First-principles data

When the recoil ejection of SiH from the surface of H-covered Si(111) with one H adsorbed on each first-layer Si atom (SiH with 3 Si-Si bonds to the surface given 8.74 eV of translational energy straight out along the normal, its Si starting 1.50 Å under the highest atom, single run in a 1.15 nm² cell at 0 K) is calculated with r²SCAN molecular dynamics, the greatest force pulling the SiH back is 5.23 eV/Å, the rise of the SiH at the greatest force is 1.22 Å, the angle of its flight from the normal (as the SiH comes clear) is 2 degrees, the kinetic energy of its lateral motion (as the SiH comes clear) is 0.00 eV, the kinetic energy of its rotation and vibration (as the SiH comes clear) is 0.25 eV and the kinetic energy of the slab (as the SiH comes clear) is 0.95 eV.
When the reaction B₂(OH)₄(g) + e⁻ → HOBB(OH)₂⁺(g) + OH⁻(g) + e⁻ (parent molecule: tetrahydroxydiboron) is calculated with ωB97M-V//ωB97X-D3(BJ) (remark: not checked against measurements; a structure keeps a stray imaginary mode), the thermochemical threshold energy at 0 K is 10.65 eV.
We ran B2GP-PLYP-D3(BJ)//ωB97X-D3(BJ) on the gas-phase dissociative electron attachment e⁻ + GaMe2(NSi2H6) → GaMe(NSi2H6)⁻ + CH3 (remark: not checked against measurements) and found that its thermochemical threshold energy at 0 K is 1.46 eV.
We ran ωB97M-V//ωB97X-D3(BJ) on the gas-phase reaction WF6 + SiH(OSiH3)3 → W(Si(OSiH3)3)F5 + HF (second reactant: a molecular model of a hydride; surface modeled: silica) and found that its Eckart tunneling factor at the highest transition state (100 °C) is 2.1, its Eckart tunneling factor at the highest transition state (200 °C) is 1.6, its Eckart tunneling factor at the highest transition state (300 °C) is 1.4 and its Eckart tunneling factor at the highest transition state (400 °C) is 1.2.
When MoO2Cl2 adsorbed on a full inhibitor layer of acetylacetone (enol) (bound by Hacac → C5H7O2* + ½ H2; 2.5 per nm²), less one molecule per cell, on clean ruthenium (0001) surface (surface cell area 1.57 nm²) is calculated with transition-state theory on rev-vdW-DF2//r²SCAN+rVV10 (remark: not checked against measurements; with estimated vibrations), the Arrhenius activation energy of molecular desorption (400 °C) is 2.10 eV, the log10 of the rate constant of molecular desorption in s⁻¹ (250 °C) is -2.9, the log10 of the rate constant of molecular desorption in s⁻¹ (400 °C) is 1.7 and the log10 of the rate constant of molecular desorption in s⁻¹ (550 °C) is 4.5.
When an inhibitor layer of butanoic acid (bound by nPrCOOH + OH* → C4H7O2* + H2O) on non-crystalline HfO₂ with 6.7 surface OH groups per square nanometer (1.19 nm² surface unit cell, packing density 0.8 molecules/nm²) is calculated with r²SCAN+rVV10 (remark: one patch of a glass that a learned potential made), the mean length of the O-Hf bonds to the surface is 2.18 Å, the mean Bader charge of a molecule's largest adsorbed fragment is -0.75 e and the change in the cell's dipole moment from the uninhibited surface (positive if its positive end points outward) is 0.02 e Å.
We ran r2SCAN meta-GGA on Co incorporated on the Si sublattice (Co_Si) in 4H-silicon carbide [P6₃mc, #186] (hexagonal Si site, spin moment 0 μB in charge state +1 and 1 μB in charge state 0) (remark: from an extrapolated curve; such barriers missed their lab check, and real ones can be far lower) and found that its classical capture barrier from the configuration-coordinate curves (electron capture at charge +1) is 1.69 eV.
When CHC adsorbed on the Co (0001) facet is calculated with rev-vdW-DF2 (remark: this method missed its lab check), the formation energy (against CH4(g) and H2(g)) is 2.36 eV.
We ran r2SCAN meta-GGA on titanium at the coincidence-lattice interface of rhodium (111) with the nitrogen-terminated (111) face of TiN (areal solute density 1/1.00 nm⁻², commensurate 16:13 surface cells, θ = 13.9°, ε(TiN) = -0.4%, -0.4%) (remark: not checked against measurements; an idealized interface, with no sites tried inside the TiN; the host has moments that may be an artifact) and found that its free-surface segregation energy from a substitutional site in bulk Rh (negative if bound) (solute on the Rh fracture surface) is -0.32 eV.
When the wet-etch step in which HF in water breaks the Si-Ge bond of the SiGe cluster model Si(GeH₃)F₂-GeH₃ (explicit solvation by 3 further H2O, 1 mol dm⁻³ etchant, by an associative mechanism) is calculated with PBE0-D3(BJ)/SMD//B3LYP-D4 (remark: this method missed its lab check; the change with temperature is unreliable; ωB97M-V's barriers for Ge and SiGe are far above those from measured etch rates), the log10 of the Eyring rate per bond in s⁻¹ (80 °C, 1 mol/L of etchant) is 1.7.
We ran LAK ΔSCF on r²SCAN geometries on an O atom (bonded to 4 Hf at 2.13 to 2.31 Å; 4.2 Å into the monoclinic HfO2(010) from the electrode's outer plane) in a stack of monoclinic HfO2(010) between Pt(111) electrodes (remark: atoms' shifts narrowly missed their lab check; one small model of the interface; the oxide's binding energies are probably too high) and found that its core-level O 1s binding energy (from the Fermi level, calibrated to one measured line) is 530.13 eV.
When Pca2₁ HfO₂ with 12.5% Sc on cation sites, compensated by vacancies on 3.12% of O sites (one Hf₂₈Sc₄O₆₂ quasi-random supercell as a single-domain (001) film, equibiaxial strain of +2%, Voigt axes set with 1 on the long axis and 3 on the polarization vector counted from the fluorite structure) is calculated with GGA-PBEsol (remark: not checked against measurements), the piezoelectric constant d33,f of a clamped film (along its normal) is -4.01 pm/V.
When W substituting for one Al atom at a depth of 2.2 Å in Al/Rh-terminated RhAl(110) is calculated with r²SCAN+rVV10 on rescaled rev-vdW-DF2 geometries (remark: the same calculation in rev-vdW-DF2 missed its lab check on pure metals), the substitution energy (W taken from solid W, Al returned to solid Al) is 2.90 eV and the segregation energy (from the like site 4.3 Å deep, negative if this site is favored) is -0.72 eV.
When the Σ31 (651)[-111] symmetric tilt grain boundary in fcc Ir is calculated with r²SCAN + Landauer transport (remark: this method missed its lab check; may not be converged), the specific resistance is 0.517 fΩ m², the mean electron reflection probability is 51.0 % and the Landauer conductance per area is 0.9867 ×10¹⁵ S/m².
We ran r²SCAN on r²SCAN+rVV10 geometries on Gd substituting for Hf paired with an O vacancy at the 180° domain wall on (010) in polar orthorhombic (Pca2₁) Hf₀.₅Zr₀.₅O₂ (with the tetragonal pattern reversed and the polar layers in register, which is locally Pbca, cations ordered in planes that alternate along c, charge +1, defect at (0, 0, 0) and (0.25, -0.25, -0.25) of the non-polar parent's cell, 3-fold O site, one defect per 53 Å² of wall) (remark: not checked against measurements; the defect partly reverses its neighbours; the defect changes its form as the wall passes; the defect's form is only metastable; uncorrected for its images' field, which can attract the wall) and found that its size of its energy difference between the two domains is 0.235 eV.
We ran scalar-relativistic r²SCAN on a free pair of neutral oxygen and osmium atoms (lowest state found, referenced to the free atoms) (remark: not checked against measurements; lacks spin-orbit coupling, which matters here) and found that its interaction energy (1.4 Å apart) is -2.987 eV and its interaction energy (1.5 Å apart) is -4.705 eV.
When Mo growth on Mo(110) by thermal ALD, half-cycle A: MoI₄, half-cycle B: (CH₃)₂NNH₂ (doses: 10 Pa for 2 s then 100 Pa for 10 s, with 5 s purges) is calculated with a mean-field microkinetic model on rev-vdW-DF2 (worse than guessing on published processes) (remark: this model missed its lab check; saturation is unsure, as dense layers rebuild the surface; no growth of Mo; that may be false, as this functional puts deposition too far uphill), the net Mo growth per cycle (100 °C) is 0.00 atoms/nm².
We ran HSE06 on r²SCAN+rVV10 geometries on an unsupported ultrathin film of rutile-phase TiO₂ (P42/mnm) consisting of 6 cation planes parallel to (100) (relaxed in-plane lattice parameters, as-cut surface areas, clean surfaces) (remark: not checked against measurements; the k-mesh can miss a band edge) and found that its ionisation energy (mean of both faces) is 8.75 eV, its electron affinity (mean of both faces) is 4.98 eV and its theoretical band gap (counting any surface states) is 3.77 eV.
When a free pair of neutral manganese and germanium atoms (lowest electronic state found, head-on collision, vs. center-of-mass energy) is calculated with scalar-relativistic PBE0 (remark: not checked against measurements), the distance of closest approach (at 1 eV) is 1.810 Å, the distance of closest approach (at 3 eV) is 1.700 Å, the distance of closest approach (at 10 eV) is 1.497 Å, the distance of closest approach (at 30 eV) is 1.264 Å, the distance of closest approach (at 100 eV) is 0.999 Å and the distance of closest approach (at 300 eV) is 0.767 Å.
When an unsupported (100) film with a thickness of 0.67 nm, made of niobium phosphide [I4₁md, #109] (thickness of 4 atomic planes) is calculated with r2SCAN meta-GGA, the relaxed interlayer spacing (layers 1 and 2 from the top) is 1.548 Å, the relaxed interlayer spacing (layers 2 and 3 from the top) is 1.748 Å and the relaxed interlayer spacing (layers 3 and 4 from the top) is 1.548 Å.
When gaseous HfCl3(NCO) (name: trichloro(isocyanato)hafnium) is calculated with B2GP-PLYP-D3(BJ)//ωB97X-D3(BJ) (remark: not checked against measurements), the vertical ionization energy is 11.61 eV, the adiabatic ionization energy is 11.19 eV, the vertical electron affinity is 0.45 eV, the adiabatic electron affinity is 1.11 eV and the anion vertical detachment energy is 2.33 eV.
We ran r²SCAN+rVV10 on the reaction [C5H7O2]* + MoO2Cl2 → Cl* + [C5H7O2]MoO2Cl at a full inhibitor layer of acetylacetone (enol) (bound by Hacac + NH2* → C5H7O2* + NH3; 3.4 per nm²), less one molecule per cell, on amorphous Si3N4 with 4.3 NH2 and 4.3 NH per nm² (1.16 nm² cell) (remark: one patch of a glass that a learned potential made; the slab has a lower form) and found that its Bader charge of the reacting Si atom at the transition state is 3.10 e, its Bader charge of the reacting O atom at the transition state is -1.28 e, its Bader charge of the reacting Mo atom at the transition state is 2.56 e and its Bader charge of the reacting Cl atom at the transition state is -0.65 e.
We ran ωB97M-V//ωB97X-D3(BJ) on the gas-phase dissociative electron attachment e⁻ + AlH2(vinyl) → AlH(vinyl)⁻ + H (remark: not checked against measurements) and found that its thermochemical threshold energy at 0 K is 2.56 eV.
We ran transition-state theory on optB88-vdW//r²SCAN+rVV10 on the reaction Mo(cht)(CO)3 → Mo(cht)(CO)2* + CO* (Mo(cht)(CO)3 = tricarbonyl(cycloheptatriene)molybdenum) at a full inhibitor layer of acetic acid (bound by AcOH → C2H3O2* + ½ H2; 7.4 per nm²) on clean tungsten (110) surface (1.48 nm² periodic slab, gas held at 10 Pa) (remark: not checked against measurements; from a constrained structure, not a true saddle; the final products' energy is unknown; with estimated vibrations) and found that its log10 of the net rate per site in s⁻¹, ignoring competing reactions (150 °C) is -72.0, its log10 of the net rate per site in s⁻¹, ignoring competing reactions (250 °C) is -59.1 and its log10 of the net rate per site in s⁻¹, ignoring competing reactions (350 °C) is -50.3.